First-principles data

At the PBEsol on HSE06 geometries level, a C substitutional on O paired with a Ca substitutional on Ga in monoclinic Ga2O3 (charge 0, spin 1/2, on the O site with 3 Ga at a mean 1.91 Å and the Ga site with 6 O at a mean 2.00 Å, about C1 symmetry, nucleus: Ca with 5 O at 2.16 to 2.34 Å and 1 C at 2.58 Å, part of the defect, 2.58 Å from the atom with the most spin) shows an eQV_zz/h for ⁴³Ca of -5.28 MHz and a Voronoi atomic spin population ρ of 0.042 electrons.
At the r²SCAN level, antisite N on the O sublattice paired with antisite N on the O sublattice in sinoite (Si2N2O) (charge +2, atom: O with 2 Si at 1.63 Å, 3.3 Å from the defect) shows a ground-state q_Bader(O) of -1.63 e and a shift in the QTAIM atomic charge of O from its value in the defect-free crystal of 0.01 e.
At the r²SCAN level, a Cl substitutional on S paired with a vacancy on the Mo sublattice in molybdenite (MoS2) in P6_3/mmc (2H, expt. lattice, -3 charge state) (remark: such values missed their lab check, which had only other elements) shows a S 2p binding energy shift relative to defect-free bulk in the initial-state approximation (single atom 2.4 Å from the defect centre) of -2.03 eV, a Mo 3d core-electron binding energy shift ΔCEBE referenced to defect-free bulk (initial-state model, mean of 2 atoms at a distance of 2.5 Å from the defect centre) of -1.10 eV, a S 2p core-electron binding energy shift ΔCEBE referenced to defect-free bulk (initial-state model, mean of 2 atoms at a distance of 2.6 Å from the defect centre) of -2.06 eV, a S 2p binding energy shift relative to defect-free bulk in the initial-state approximation (single atom 3.3 Å from the defect centre) of -1.08 eV, a S 2p binding energy shift relative to defect-free bulk in the initial-state approximation (single atom 3.4 Å from the defect centre) of -1.09 eV and a Mo 3d core-electron binding energy shift ΔCEBE referenced to defect-free bulk (initial-state model, mean of 2 atoms at a distance of 3.5 Å from the defect centre) of -1.37 eV.
According to PBEsol on r2SCAN+rVV10 geometries, perovskite BaZrO3 with 1 In for Zr and 1 F for O in 8 formula units (lowest arrangement found, stress-free, space group Pm, pseudocubic axes a ≤ b ≤ c) (remark: this method missed its lab check; its symmetry isn't settled) has an optical dielectric constant along the a axis of 4.79, an ε∞ along b of 4.82 and a high-frequency relative permittivity parallel to the c axis of 4.72.
According to r²SCAN, a Be substitutional on Al in YAl3N4 in Cm (ordered compound, not a random alloy, Wyckoff site 2a, 4 × N at d_avg = 1.92 Å) (remark: this charge state isn't settled) has a distance between Be and its nearest neighbor N in the +3 charge state of 1.63 Å, a magnitude of the Be displacement from its lattice site for defect charge +3 of 0.43 Å, a distance between Be and its nearest neighbor N in the +2 charge state of 1.66 Å, a magnitude of the Be displacement from its lattice site for defect charge +2 of 0.35 Å, a distance between Be and its nearest neighbor N in the 0 charge state of 1.62 Å and a magnitude of the Be displacement from its lattice site for defect charge 0 of 0.77 Å.
At the RPBE level, diffusion of the pair of substitutional S and a vacancy on Si sites along the Σ5 (310)[001] symmetric tilt grain boundary in fluorite CoSi2 (remark: not checked against measurements) shows an energy of the defect at the boundary minus that of the same defect in bulk CoSi2 of -2.12 eV.
At the r2SCAN+rVV10 level, a Hf atom (bonded to 3 N and 5 C, and to 2 O of the surface) of intact adsorbed HfCp(NMe2)3 on bare monoclinic-phase HfO2 (001) substrate (θ = 0.95 nm⁻²) (remark: the surface is metastable, as it has a lower form; partly dissociated, with a bond stretched by over 18%; a bond of the surface opens) shows a minimum bond distance r_min(Hf–N) of 2.12 Å, a maximum bond distance r_max(Hf–N) of 2.52 Å, a minimum bond distance r_min(Hf–C) of 2.52 Å, a maximum bond distance r_max(Hf–C) of 2.65 Å, a minimum Hf–O bond distance to the substrate of 2.20 Å and a longest Hf–O bond length to the surface of 2.25 Å.
At the r²SCAN level, an In atom (bonded to 5 O; 3.11 Å from the defect) at interstitial H (charge -1; as a hydroxyl; nearest metals In at 2.8 Å, In at 2.9 Å, Ga at 2.9 Å, In at 3.0 Å and In at 3.1 Å) in non-crystalline In-Ga oxide of metal composition In:Ga = 2:1 (remark: such values missed their lab check, which had only other elements; a learned potential made the glass; metals trap two of the electrons, and in HSE06 such forms are almost never as stable as charge +1; includes a lasting rearrangement of the glass) shows a ¹¹⁵In quadrupole coupling C_Q (eQV_zz/h) of 334 MHz and an EFG asymmetry parameter η of 0.41.
At the r2SCAN+rVV10//rev-vdW-DF2 level, Al(dmap) adsorbed on Al-terminated NiAl(100) (dmap: 1-dimethylamino-2-propoxide) (remark: the same calculation in rev-vdW-DF2 missed its lab check) shows a formation energy w.r.t. Al(s) + CH4(g) + H2O(g) + NH3(g) + H2(g) of 2.04 eV.
At the PBEsol on r2SCAN geometries level, dissolved Pd in ZrN in Fm-3m (rich limits set by the pure elements or spontaneous vacancies, ignoring other compounds) (remark: the same calculation in r2SCAN missed its lab check) shows an equilibrium activation energy Q for diffusion via N vacancies in the Zr-rich limit, measured from its lowest-energy site of 3.37 eV and an equilibrium Ea for N-vacancy-assisted diffusion from the ground-state site, N-rich of 10.62 eV.
At the r²SCAN level, an Ag substitutional on Zn paired with an Al substitutional on Zn in zincite (ZnO) (charge +1, C1 symmetry, local vibrational mode: the 2nd highest of 8, mainly a stretch of O-Al) (remark: its lab check passed, but had no case like this) shows a Δω_harm (¹⁶O → ¹⁸O at an O site 1.79 Å from the defect Al) of -12.3 cm^-1.
According to PBEsol, a perovskite cell of 8 BaTiO3 units with co-substitution of 1 Ti by Nb and 1 O by N (most stable configuration found, fully relaxed cell, monoclinic Cm, pseudocubic a ≤ b ≤ c, monodomain, constant strain, T = 0 K) (remark: the same calculation in r2SCAN+rVV10 missed its lab check; the cell is polar, so this may be a frozen ferroelectric's response) has a smallest principal component of the static permittivity tensor of 28.8, an intermediate principal static dielectric constant of 60.9 and a static relative permittivity εr (maximum principal value) of 77.6.
At the DD-PBE0 + transition-state theory with r2SCAN prefactors level, oxygen vacancy in amorphous In2O3 (S6 (180-atom structural model)) (remark: a learned potential made the glass; not checked against measurements; corrected for the glass's own relaxation) shows an activation energy of diffusion for the defect in the +2 charge state, 100–400 °C of 1.28 eV and a base-10 logarithm of the diffusivity prefactor D0 in cm²/s in the +2 charge state, 100–400 °C of 0.4.
According to r²SCAN, a Ga atom (bonded to 4 O; 3.57 Å from the defect) at interstitial H (charge -1; as H on metal; nearest metals Ga at 1.8 Å, In at 2.0 Å, In at 2.7 Å, Ga at 3.2 Å and In at 3.4 Å) in non-crystalline In-Ga oxide of metal composition In:Ga = 1:2 (remark: such values missed their lab check; a learned potential made the glass; usually not the lowest form at this charge) has a quadrupole interaction constant C_Q of the ⁷¹Ga nucleus of 16.4 MHz and an EFG asymmetry parameter η of 0.85.
At the r2SCAN+rVV10 level, a bilayer of α-In2Se3-type In2Te3 (fourfold side up) on α-In2Se3-type In2Te3 (fourfold side down) in AbBcA CaBbC stacking (atomic planes listed from the bottom, A/B/C for anions and a/b/c for cations) (remark: not checked against measurements; a layer's own planes slip at some shifts, so it may keep its form only by symmetry) shows a calculated E_gap of 0.75 eV.
According to HSE06, Ru on Ti's site in rutile TiO2 in P42/mnm (charge +3, spin 1/2, about Cs symmetry, nucleus: O with 1 Ru at 1.74 Å and 2 Ti at 2.19 to 2.20 Å, 1.74 Å from the atom with the most spin) has a ¹⁷O A_iso of -1.28 MHz, an anisotropic ¹⁷O hyperfine coupling constant b (A∥ = a + 2b) of 1.93 MHz, an e²qQ/h for ¹⁷O of -2.87 MHz, an EFG asymmetry parameter η of 0.31 and a Voronoi atomic spin population ρ of 0.006 electrons.
According to HSE06-D3(BJ)//r2SCAN+rVV10 with a CCSD(T) cluster correction, the reaction O-BCl2* + N2H4 → O-BCl(NHNH2)* + HCl (co-reactant's ligand exchange; following O-H* + BCl3 → O-BCl2* + HCl; the grafted B is bonded to one O of the surface) on α-cristobalite SiO2(101) slab with 4.9 single Si–OH groups per square nanometer of surface (computational cell spanning 1.63 nm^2) (remark: r2SCAN+rVV10 missed its lab check on barriers; the saddle covers only part of the step) has a transition-state energy above the adsorbed reactants of 1.01 eV, a barrier height measured from the separated reactants of -0.73 eV and an effective barrier with desorption included (largest climb from any state to a later one along the reaction path) of 1.34 eV.
At the r²SCAN level, a Ga atom (bonded to 4 O; 3.91 Å from the defect) at an O vacancy (charge 0; the missing O was bonded to 2 Ga and 1 Zn; nearest metals Ga at 1.7 Å, Zn at 1.7 Å, Ga at 2.4 Å, Ga at 3.2 Å and Ga at 3.5 Å) in non-crystalline Ga-Zn oxide of metal composition Ga:Zn = 2:1 (remark: not checked against measurements; a learned potential made the glass; with the core hole its sign may differ) shows an initial-state Ga 1s core-level binding energy shift relative to the Ga average in the defect-free film of 0.10 eV and a change in the atom's initial-state Ga 1s binding energy on introducing the defect of -0.03 eV.
According to RPBE//rev-vdW-DF2, HCOOH* → CHOH* + O* on Mo(110) precovered with 1.8 CH2CHCHCH2/nm² (periodic surface cell of 1.12 square nanometres) (remark: the layer has a lower arrangement that the search missed; the barrier may be too high, as the path starts above the reactants' lowest state; any barrier to entering the layer is left out) has an ETS − E(gas-phase reactant) of -0.27 eV.
According to r2SCAN+rVV10, a single Zn adatom on monolayer 1T-HfS2 has a distance to the closest S atom at the transition state for the easiest surface hop of 3.54 Å, an elevation above the unadsorbed surface's outermost atom at the activated state of the easiest hop of 2.91 Å, a Bader charge at the transition state for the most favourable hop of 0.05 e and an absolute Hirshfeld spin moment of the adatom at the saddle point of the easiest hop of 0.00 Bohr magnetons.
According to B2GP-PLYP-D3(BJ)//ωB97X-D3(BJ), the gas-phase dissociation VCpF → VF + Cp (remark: not checked against measurements) has a bond strength (BDE, 0 K) of 4.66 eV.
According to harmonic transition-state theory on optB88-vdW//rev-vdW-DF2, the reaction Al(CH3CH(CH2)CH3)2(Me-amd)* → Al(CH3CH(CH2)CH3)2* + Me-amd* on Al/Cu-terminated η2-CuAl(001) (axes b < c < a) (Me-amd: N,N'-dimethylacetamidinate) (remark: the same calculation in rev-vdW-DF2 missed its lab check on barriers; no saddle, as the path falls straight to the products) has a log10 kb (s⁻¹ per site, unit coverages) at 300 °C of 9.7 and a log10 of the reactive sticking probability at 300 °C of 0.0.
At the HSE06 ΔSCF on r2SCAN+rVV10 geometries level, a surface Mg atom (bonded to 5 O, and to F of the adsorbate; level with the adsorbate-free surface's top heavy atom) beside intact adsorbed hexafluoroacetylacetone (enol) on clean (100) surface of MgO (θ = 0.71 nm⁻²) (remark: its lab check passed, but had no case like this; at best metastable, as a reacted form is lower; a bond of the surface opens) shows an EB(Mg 2p3/2) − EB(substrate Mg 2p3/2) of 1.07 eV.
At the RPBE ΔSCF on r2SCAN+rVV10 geometries level, a C atom (in CO; bonded to O, and to 3 W of the surface) of the adsorbed product of the step Ni(CO)4 → Ni(CO)3* + CO* on uncovered (110) face of tungsten (θ = 0.88 nm⁻²) (remark: not checked against measurements; the product may have lower forms) shows a C 1s BE shift (adsorbate-free surface WF added, ref. C bound to O and Ni in Ni(CO)4 gas) of -4.19 eV.